DFT results

At the HSE06+rVV10 on r²SCAN+rVV10 geometries level, one Pt atom on free-standing monolayer 1H-MoTe2 with one Te vacancy in the upper face (where it lands from above, in a periodic sheet of 62 atoms) shows an absolute HOMO level on the vacuum scale, atom side of -5.28 eV and an ε_LUMO relative to E_vac on the atom's side of -3.98 eV. According to r²SCAN, wurtzite GaN doped with 16.7% Nd on the cation sites (stress-free, one quasi-random Ga40Nd8N48 cell, uniform polarization reversal through the layered hexagonal structure) (remark: not checked against measurements) has a polarisation switching barrier of 397.6 meV per formula unit, a total energy change on polarization reversal with the dopant configuration frozen of 7.1 meV per formula unit and a P_sp (half the switching charge along c) of 119.8 μC cm⁻². At the LC-ωPBE-D3(BJ)/SMD//B3LYP-D4 with no outer waters level, the aqueous conversion of [Cu(C2H7NO)(H2O)4]²⁺ (octahedral, doublet, ligand bound by 1 alcohol OH and 1 amine N, protonated at coordinated alcohol O) to [Cu(C2H7NO)(H2O)3]²⁺ (square pyramidal, doublet, ligand bound by 1 alcohol OH and 1 amine N, protonated at coordinated alcohol O) (balanced by liquid water; ligand, in any protonation state: ethanolamine) (remark: not checked against measurements) shows a ΔG°(25 °C) of -1.9 kJ/mol. According to PBE0-D3(BJ)//ωB97X-D3(BJ), the gas-phase dissociative electron attachment e⁻ + Ir(hfac)(CO) → Ir(hfac)⁻ + CO (hfac: hexafluoroacetylacetonato) (remark: not checked against measurements) has a thermochemical threshold at 0 K of 1.34 eV. At the r²SCAN+rVV10 level, the etch step CCl4(g) → CCl2 (on 2 Cu) + 2 Cl (each on 2 Cu), where the CCl2 is held only through its Cl, with no bond from its C to the surface (CCl4 breaking its C-Cl bond) on bare Cu(110) surface (1.08 nm² cell) (remark: not checked against measurements; a far lower form of the product probably exists; a structure isn't fully relaxed) shows a reaction energy from the separated reactants to the product of -2.96 eV. According to r²SCAN+rVV10//rev-vdW-DF2, MoO2(CH3)I adsorbed on Mo(110) (remark: the same calculation in rev-vdW-DF2 missed its lab check) has a formation energy relative to Mo(s), CH₄(g), HI(g), H₂O(g) and H₂(g) of -4.56 eV. At the B2GP-PLYP-D3(BJ)//ωB97X-D3(BJ) level, SnF₂(NH₂)⁻ formation by electron attachment to gas-phase SnF₃(NH₂) with loss of a neutral fluorine atom (remark: not checked against measurements) shows a thermochemical threshold at 0 K of 1.36 eV. According to r²SCAN, an In atom (bonded to 7 O; 2.92 Å from the defect) at interstitial H (charge -1; as a hydroxyl; nearest metals Zn at 2.5 Å, Ga at 2.7 Å, Ga at 2.8 Å, Zn at 2.8 Å and In at 2.9 Å) in InGaZnO₄ (amorphous, quench rate = 3 K/ps) (remark: not checked against measurements; a learned potential made the glass; metals trap two of the electrons, and in HSE06 such forms are almost never as stable as charge +1; without the cell's charged background, about 0.2 eV higher per unit of positive charge; with the core hole its sign may differ) has an In 1s XPS binding energy shift (initial-state approximation) referenced to the mean of all In sites in the defect-free film of -0.27 eV and an initial-state In 1s core-level shift (CLS) from the same atom's binding energy in the pristine structure of 0.00 eV. At the r²SCAN-D4//ωB97M-V level, the gas-phase reaction Al(acac)3 + H2O → Al(OH)(acac)2 + Hacac (acac: acetylacetonato) (remark: not checked against measurements; the saddle lies below the separated products; the barrier from the reactants' complex may be much higher) shows a one-step enthalpic barrier at 298 K, measured from the isolated reactants of 79.9 kJ/mol. According to rev-vdW-DF2//r²SCAN+rVV10, bare RuAl(110) following fluorine adsorption, 12.0 × 10¹⁴ cm⁻² F added (1.00 nm² cell) (remark: a rebuilt layer, which a real surface needn't reach; r2SCAN+rVV10 missed its lab check on level shifts; r2SCAN+rVV10's magnetism here may be an artefact) has a φ of 5.29 eV and a modification-induced work function change, ΔΦ of 0.36 eV. According to r²SCAN+rVV10, 1H-WS₂ monolayer, free-standing, with one top-side S point vacancy and one Ga atom (where it lands from below) has a net Bader charge of Ga of 0.67 e, an atomic moment of gallium by Hirshfeld analysis of 0.01 Bohr magnetons, a net magnetic moment (spin) of 1 Bohr magnetons, a shortest Ga-S distance of 2.63 Å and a shortest Ga-W distance of 3.42 Å. According to GGA-PBEsol, the band of the O-H stretch of weakly hydrogen-bonded OH bonded to Si (the higher in wavenumber of 2 such; 2 modes per cell) at the reacting site before the step O-HfCl3* + N2H4 → O-HfCl2(NHNH2)* + HCl (earlier: HfCl4 binds at O-H and loses Cl as HCl) on α-cristobalite SiO2(101) with 4.9 single silanols per nm² (1.6 nm² cell) (remark: such values missed their lab check in r2SCAN+rVV10) has an intensity-weighted centroid of the harmonic frequencies of 3598 cm^-1. At the scalar-relativistic PBE0 level, an isolated pair of neutral Si and Bi atoms (lowest electronic state found, relative to the separate atoms) (remark: not checked against measurements) shows an interatomic potential energy U(r) at r = 0.6 Å of 980.2 eV, an interatomic potential energy U(r) at r = 0.7 Å of 594.2 eV, an interatomic potential energy U(r) at r = 0.8 Å of 365.2 eV and an interatomic potential energy U(r) at r = 0.9 Å of 227.2 eV. At the ωB97M-V//ωB97X-D3(BJ) level, the protolytic elimination of HCl from SiH₂Cl₂ + CH₃CH(CH₃)OH to form SiH₂ClOCH(CH₃)₂ in the gas phase shows a H(products) − H(reactants) at 298 K of -17.8 kJ/mol, a ΔG_r at 1 bar and 100 °C of -8.5 kJ/mol, a ΔG_r at 1 bar and 200 °C of -5.4 kJ/mol, a ΔG_r at 1 bar and 300 °C of -2.3 kJ/mol and a ΔG_r at 1 bar and 400 °C of 0.9 kJ/mol. According to r²SCAN, a Zn atom (bonded to 3 O at 1.87 to 2.03 Å) in amorphous In-Ga-Zn oxide (In:Ga:Zn = 2:1:1) (defect-free, quenched sample 2) (remark: such values missed their lab check; a learned potential made the glass) has a ⁶⁷Zn quadrupolar coupling constant C_Q of 47.2 MHz and a η (EFG) of 0.47. According to r²SCAN with semicore states, an In atom (bonded to 5 O at 2.07 to 2.24 Å) in amorphous In-Zn mixed oxide with a molar In-to-Zn ratio of 5:1 (defect-free, quenched sample 2) (remark: such values missed their lab check, which had only other elements; a learned potential made the glass) has a C_Q(¹¹⁵In) of 418 MHz. At the HSE06 on r²SCAN geometries level, an O atom (bonded to 3 Ga; 3.67 Å from the defect) at an O vacancy (charge +2; the missing O was bonded to 3 Ga; nearest metals Ga at 2.4 Å, Ga at 2.4 Å, Ga at 3.0 Å, Ga at 3.2 Å and Ga at 3.5 Å) in glassy Ga₂O₃ (remark: such values missed their lab check; a learned potential made the glass; includes a lasting rearrangement of the glass) shows a NQCC C_Q for ¹⁷O of 5.67 MHz. At the PBEsol on HSE06 geometries level, a S substitutional (S_Si) in Si-I (charge +1, spin 1/2, about C3v symmetry, nucleus: S with 4 Si at 2.42 to 2.46 Å, part of the defect, 2.45 Å from the atom with the most spin) shows a C_Q(³³S) of -0.42 MHz and an atomic spin population (Voronoi partitioning) of 0.050 electrons. According to DD-r²SCAN, a substitutional Ag impurity at the Mg site (Ag_Mg) in periclase (MgO) (in its lowest form at each charge) (remark: the supercell may bias an open shell's anisotropy; not checked against measurements) has a lowest eigenvalue of the elastic dipole tensor in charge state 0 (positive for lattice expansion) of 5.9 eV, an intermediate eigenvalue of the elastic dipole tensor in charge state 0 (positive for lattice expansion) of 5.9 eV and a largest principal value of the elastic dipole tensor in charge state 0 (positive for lattice expansion) of 13.7 eV. According to r²SCAN-D4//ωB97X-D3(BJ), gaseous ReOF3 (name: trifluorooxorhenium) (remark: the singlet is spin-contaminated, so the true gap may differ much) has an electronic energy difference (singlet minus triplet) of 0.13 eV. At the PBE0-D3(BJ) level, the gas-phase reaction SbMe2(iPr) → SbMe2 + iPr shows a bond-breaking enthalpy at 298 K of 213.0 kJ/mol and a reaction entropy ΔS_r (298 K, 1 bar) of 191 J/(mol K). According to HISS, a Ge dangling bond (backed by two Ge and one O) with P in place of the Ge near the interface of Al2O3 on Ge(001) (0.2 Å into the Ge from interface 2, the lower (001) face of Ge against Al2O3) (remark: one site in one model; not checked against measurements) has a passivation reaction energy (negative if exothermic) exchanging atoms with black P and Ge (Fermi level at mid-gap of Ge) of -0.55 eV. At the PBE0-D3(BJ) level, gaseous HfCl3(NiPr2) shows a smallest Hf-Cl interatomic distance, central atom to ligand of 2.325 Å, a longest Hf–Cl distance from central atom to ligand of 2.341 Å, a Hf-N internuclear separation (center-ligand) of 1.965 Å, an IAO partial charge of the central Hf atom of 1.23 e and an atoms-in-molecules (AIM) charge of the central Hf atom of 2.41 e. At the HSE06 on r²SCAN geometries level, a Ga atom (bonded to 4 O at 1.83 to 1.89 Å) (the lower in coupling of 2 such) in a-InGaZnO (In:Ga:Zn = 1:2:1) (defect-free, quenched sample 2) (remark: such values missed their lab check; a learned potential made the glass) shows a NQCC C_Q for Ga-71 of -19.0 MHz.